DFT results

jamesonite Pb4FeSb6S14 by r2SCANh -> E_form -0.46 eV/atom
Ca2Fe2O5 [Pnma] by r2SCAN -> E_form -2.43 eV/atom; vs expt.: formation enthalpy -511.3 kcal/mol (298 K)
spinel MnFe2O4 [Fd-3m] by r2SCAN -> E_form -1.78 eV/atom; vs expt.: formation enthalpy -293.5 kcal/mol, or -1.818 eV/atom (spinel, 298 K, galvanic cell EMF)
inverse spinel MgFe2O4 [Imma] by PBE+D3 (remark: D3 may have made this false) -> E_form -1.77 eV/atom; vs expt.: MgFe2O4 (magnesioferrite, cubic, Fd-3m): formation enthalpy -1430 kJ/mol (298 K)
tongbaite (Cr3C2) by r2SCAN -> E_form -0.01 eV/atom; vs expt.: formation enthalpy -21.008 kcal/mol (298 K)
Cr23C6 [Fm-3m] by OFR2 -> E_form -0.07 eV/atom; vs expt.: formation enthalpy -87.2 kcal/mol, or -0.13 eV/atom (298 K)
Zn2P2S6 [C2/m] by revTPSS -> E_form -0.42 eV/atom
ferberite (FeWO4) [P2/c] by r2SCAN, corrected for spin-orbit coupling -> E_form -2.04 eV/atom; vs expt.: formation enthalpy -1155 kJ/mol (298 K)
Heusler Ni2HfGa by revPBE+D3 -> E_form -0.59 eV/atom
La4Cu6MnS10 [P-1] by revPBE -> E_form -1.15 eV/atom
AgSbO3 [Fd-3m] by SCAN -> E_form -1.08 eV/atom
inverse spinel NiFe2O4 [Imma] by HSEsol -> E_form -1.74 eV/atom; vs expt.: NiFe2O4 (Fd-3m): formation enthalpy -1081.1 kJ/mol
GdPdBi [F-43m] by vdW-DF-cx -> E_form -0.95 eV/atom
tetragonal CsAuBr3 perovskite [I4/mmm] by r2SCAN+rVV10 -> E_form -1.03 eV/atom
Ni2TiAl [Fm-3m] by BEEF-vdW, with its ensemble's spread -> E_form -0.62 eV/atom
α-AgGaO2 [R-3m] by PBE -> E_form -1.22 eV/atom
Mg2Pb [Fm-3m] by r2SCAN, corrected for spin-orbit coupling -> E_form -0.19 eV/atom; vs expt.: formation enthalpy -52.72 kJ/mol (antifluorite, 300 K)
BaMnO3 [P6_3mc] by r2SCAN -> E_form -2.63 eV/atom
alpha-KHF2 [I4/mcm] by rev-vdW-DF2 -> E_form -2.36 eV/atom; vs expt.: formation enthalpy -221.72 kcal/mol (α, 298 K)
C15 LaIr2 by MACE-MPA-0 (a learned potential that was trained on PBE), at its own relaxed structure and not DFT's -> E_form -0.72 eV/atom
YAB (YAl3(BO3)4) [R32] by r2SCAN -> E_form -3.08 eV/atom
rock-salt EuS by r2SCAN+D4 -> E_form -2.49 eV/atom; vs expt.: formation enthalpy -106.7 kcal/mol (298 K)
Ba2ZnV2O8 [P2_1/c] by vdW-DF2 -> E_form -2.94 eV/atom
columbite CaNb2O6 by PET-OMATPES (a learned potential that was trained on r2SCAN), at its own relaxed structure and not DFT's -> E_form -2.98 eV/atom; vs expt.: formation enthalpy -2675.2 kJ/mol (298 K)